Crystal & Space group & System & Theory & Remark & Result & expt. \\
\hline
Bi1 Sb1 Se1 Te2 & R3m, #160 & - & r2SCAN+D3(BJ) & - & electron band mass 0.13 m0 & - \\
CuPt-ordered Ga2PAs (11-20) & - & thickness t = 3.9 Å & DFT (PBE) & doubtful: it includes the strain energy of another functional's geometry & surface energy γ 0.48 J m⁻² & - \\
polar orthorhombic zirconium dioxide (100) & - & thickness t = 5.3 Å & HSE06@PBE & doubtful: the cells may differ in a second way, such as a distortion that only some of them made, so their differences needn't come from the stated change & calculated electronic band gap 5.68 eV & bulk ZrO2 (phase not stated): band gap 6.0 eV (298 K) \\
Li1 S6 Sb1 Ti2 & R3, #146 & neutral lithium-on-titanium antisite (site 2 of 2), vs. pure elements, 30 atoms/cell & MACE-MPA-0 (machine-learned potential) & - & formation energy E_f 2.65 eV & - \\
BaSr2Ti3O9 & P-3m1 & - & DFT (r2SCAN) & - & electron band mass 0.61 m0 & - \\
O6 Re1 W1 & P4/mmm, #123 & rhenium-site niobium, substitution level 1/4 & DFT (PBEsol) & - & lattice parameter along the a axis 5.378 angstrom; cell parameter along the c axis 3.807 angstrom; mean dopant-site bond length (CN = 6) 1.953 angstrom; relative change in volume per atom 1.338 % & - \\
Mg4 S1 Se1 Te2 & Pm, #6 & - & AM05 & - & E_f -1.02 eV/atom & - \\
rock-salt magnesia (001) & - & thickness t = 8.5 Å & r2SCAN+rVV10 & - & electron affinity 1.43 eV & MgO (Fm-3m): electron affinity 1 eV \\
As1 O14 P3 Si2 & P1, #1 & - & MACE-MPA-0 (machine-learned potential) & - & E_f -2.20 eV/atom & - \\
S4 Sn1 Zr1 & P2/m, #10 & isolated sheet, 1L & PBE+D3(BJ) & - & mean nearest-neighbor separation 2.560 angstrom; separation of the outermost nuclei along the surface normal 2.954 angstrom; lattice parameter along the a axis 3.646 angstrom; lattice constant b 6.396 angstrom & - \\
Al1 Nb6 Sb1 & Pm-3, #200 & - & DFT (PBEsol) & doubtful & density of states within about 0.4 eV of the Fermi energy 1.039 states/eV per atom & - \\
C1 N2 Ti3 (001) & I4/mmm, #139 & thickness t = 19.1 Å & DFT (PBE) & doubtful: it includes the strain energy of another functional's geometry & surface energy γ 1.06 J m⁻² & - \\
beta-indium monoselenide & - & isolated sheet, 1L & PBE+D4 & - & ionization potential 6.11 eV & - \\
Hf1 N3 Zr2 & I4/mmm, #139 & - & DFT (PBEsol) & - & cell volume per atom 11.7 Å³ per atom & - \\
ScTaO4 (scandium tantalate) & I-4m2, #119 & - & DFT (PBEsol) & - & lattice parameter along the a axis 3.923 angstrom; cell parameter along the c axis 10.18 angstrom & - \\
Hf1 Mo1 N2 & P-6, #174 & - & DFT (r2SCAN) & - & lattice parameter along the a axis 5.233 angstrom; cell parameter along the c axis 5.820 angstrom & - \\